WPtPd in Imm2, (100) surface, 5.5 Å film by PBEsol → calculated Eg 0.0 eV
Ag1 Co3 In4 Ni3 Pd1 in Pm, monoclinic by LDA → calculated Eg 0.0 eV
Mg1 Se2 Sn1 in P4/mmm, tetragonal by PBE → calculated Eg 0.0 eV
(010) Al1 As1 Ga2 P2 surface in Imm2, orthorhombic, thickness t = 7.8 Å by PBE0@PBE → calculated Eg 2.5 eV
(010) Cd1 Mg4 O5 surface in Immm, orthorhombic, thickness t = 6.5 Å by LDA → calculated Eg 2.3 eV
ZnCl2 in I-42d, (110) surface, 7.8 Å film by HSE06@PBE → calculated Eg 5.4 eV
Al3 As2 Sb1 in Imm2, orthorhombic by r²SCAN → calculated Eg 1.4 eV
S1 Se3 W2 in Cm, monoclinic, free-standing 2D crystal, 2L by HSE06 → calculated Eg 1.8 eV